compound & space group & system & experimental value & functional & remark & result \\
\hline
Cd3ZnO4 & P-1 & Cm ordered phase & - & MACE-MPA-0 (machine-learned potential) & - & energy difference ΔE with respect to the C2/m ordered configuration -0.001 meV atom⁻¹ \\
dicopper oxide & Pn-3m & ε_[111] = -1.5%, uniaxial & - & rigid-ion Morse (force field) & - & total energy per atom referenced to zero strain 0.533 meV atom⁻¹; applied uniaxial stress (σ > 0 for tension) -0.887 GPa \\
TaW3S6Te2 & P3m1 & ε_[1-100] = -0.75%, uniaxial & - & PBE+D3(BJ) & - & a 3.215 Å; lattice constant c 25.31 Å; volumetric mass density 8.600 g/cm3; avg. NN distance rNN 2.478 Å; minimum first-shell distance around S 2.400 Å; longest S bond length in the first coordination shell 2.433 Å \\
HfSn3S5Se3 & Pm & - & - & optB88-vdW & - & formation energy from the elements -0.72 eV per atom \\
thallium metal & Im-3m & - & - & DFT-LDA & - & electronic DOS in a window of about ±0.2 eV centered on the Fermi energy 0.427 states/eV per atom; average band velocity magnitude at EF 13.40 10⁵ m/s; unscreened plasma energy averaged over polarisation directions 8.991 eV; directionally averaged resistivity–mean free path product 8.847 10⁻¹⁶ Ω m²; E − E_hcp 1.60 meV atom⁻¹ \\
RbCoZrF7 & Cmcm & - & - & PBE+U & - & volume 15.0 Å³ per atom \\
GaAlP2 & P3m1 & - & - & GGA-PBE & - & total (electronic + ionic) dielectric constant 11.5 \\
zirconium(IV) sulfide & I41/amd & - & ZrS2 (P-3m1): formation enthalpy = -135.3 kcal/mol (298 K) & r2SCAN meta-GGA & - & formation energy from the elements -1.71 eV per atom \\
Mg2SnSiN4 & I-4 & P = 8 GPa & - & GGA-PBEsol & - & volume 11.6 Å³ per atom \\
MgSc2NbO6 & R32 & - & - & r2SCAN meta-GGA & - & total DOS at the Fermi energy 0.380 states/eV per atom \\
lanthanum yttriate & P3m1 & (0001) biaxial strain, ε = +2% & - & GGA-PBEsol & - & total energy per atom referenced to zero strain 8.809 meV atom⁻¹; ⟨σ∥⟩ (tension positive) 4.842 GPa \\
BaHfNi4Al6 & P6/mmm & -3% uniaxial strain along [1-100] & - & GGA-PBEsol & - & mean lateral strain ε_lat 0.911 % \\
Mg4GeSiO8 & P3m1 & - & - & PBEsol+D3(BJ) & - & formation energy from the elements -2.66 eV per atom \\
BaCO3 & R32 & - & - & PBE+D3 & - & theoretical lowest direct band-gap energy E_dir 4.392 eV \\
Pt3PdSi2 & Amm2 & - & - & WC & doubtful: it includes the strain energy of another functional's geometry & formation energy from the elements -0.70 eV per atom \\
hP12-tungsten diboride & P63/mmc & (10-10) biaxial strain, ε = -0.8% & - & SCAN & - & electronic DOS in a window of about ±0.4 eV centered on the Fermi energy 0.248 states/eV per atom \\
Pd3Ni5Si8 & Cm & ε_[001] = -1.5%, uniaxial & - & GGA-PBE & - & volume 13.3 Å³ per atom \\
SnSeN2S & I-4m2 & +2% uniaxial strain along [110] & - & GGA-PBEsol & - & volume 15.5 Å³ per atom \\
GaAl2As3 & P3m1 & +1.5% biaxial strain in (0001), no Poisson relaxation & - & revPBE+D3(BJ) & - & theoretical lowest direct band-gap energy E_dir 1.042 eV \\
indium monochloride & Cmcm & uniaxial ε_[010] = +2.4%, ε⊥ = 0 & - & HSE06@PBE & - & theoretical lowest direct band-gap energy E_dir 1.612 eV \\
PbGe7 & P3m1 & - & - & PET-OMAD-S (machine-learned potential) & - & lowest ω_opt(Γ) (< 0 if imaginary) 24.89 1/cm \\
ScBN2 & Cm & - & - & CHGNet 0.3.0 (machine-learned potential) & - & volume 9.8 Å³ per atom \\
Hf3SSe5 & P3m1 & - & - & r2SCAN+rVV10 & - & elastic stiffness c33 36.75 GPa; elastic stiffness c44 10.81 GPa; polycrystalline Poisson's ratio ν (Hill average) 0.216 \\
Ti3C2Si MAX phase & - & - & shear modulus = 144 GPa (polycrystal, 298 K, resonant ultrasound spectroscopy), Young's modulus = 339 GPa & r2SCAN meta-GGA & - & electronic DOS in a window of about ±0.4 eV centered on the Fermi energy 0.299 states/eV per atom; Voigt–Reuss–Hill shear modulus 150.2 GPa; E_Hill 357.6 GPa; elastic stiffness c11 383.9 GPa; elastic stiffness c12 89.51 GPa; elastic stiffness c13 103.6 GPa \\
TeSO6 & R-3 & P = 3 GPa & - & GGA-PBEsol & - & (V − V0)/V0 -2.141 % \\
Bi2AlRuO6 & R3 & - & - & GGA-PBE & - & a 5.605 Å; lattice constant c 13.25 Å; volumetric mass density 8.870 g/cm3; avg. NN distance rNN 2.041 Å \\
half-Heusler YPdSb & - & - & - & r2SCAN meta-GGA & - & B0 96 GPa \\
ZnCdSeTe & P3m1 & (11-20) biaxial strain, ε = +1% & - & PET-OMAD-S (machine-learned potential) & - & volume 28.4 Å³ per atom \\
Sn2GeSi & Cm & +1.6% uniaxial strain along [100] & - & GGA-PBE & - & volume 29.0 Å³ per atom \\
Al4Se3S & P3m1 & - & - & PBE+D3(BJ) & - & theoretical bandgap 1.24 eV \\
Ba3Sn2O7 & I4/mmm & - & - & PET-OMat-S (machine-learned potential) & - & lowest ω_opt(Γ) (< 0 if imaginary) 67.00 1/cm \\
Rb2InFeF6 & Fm-3m & - & - & PBE+U & - & volume 19.1 Å³ per atom \\